First-principles data

[HSE] m-hafnium dioxide, aluminum-calcium pair (Al_Hf–Ca_Hf) (remark: the host may rearrange around Al_Hf–Ca_Hf(-1); the host may rearrange around Ca_Hf(0)): Eb for Al_Hf^{-} + Ca_Hf^{0} ⇌ (Al_Hf–Ca_Hf)^{-} (energy cost of separating the pair) = 1.34 eV